copper iron gold oxide (CuFe4Au3O8) (R-3m, rhombohedral) by r2SCAN+U => calculated band gap 0.65 eV
InAgSr2AsPH2 (R3m, rhombohedral) by hybrid DFT (HSE06) => calculated band gap 0.45 eV
Ba2Bi2TiNb2O12 (Fmm2) by hybrid DFT (HSE06) => calculated band gap 3.84 eV
sodium thallium sulfide (NaTlS) (Pnma, orthorhombic) by DFT (PBEsol) => calculated band gap 0.46 eV
BiVO4 (Pnc2) by DD-r2SCANH with spin-orbit coupling => calculated band gap 3.66 eV
GaGeCN (P3m1, trigonal) by hybrid DFT (HSE06) => calculated band gap 3.06 eV
potassium lithium cobalt hydride (K2LiCoH6) (R-3m, rhombohedral) by hybrid DFT (HSE06) => calculated band gap 4.72 eV
Ti3Zn4Al5 (Pmmm) by DFT (PBEsol) => calculated band gap 0.00 eV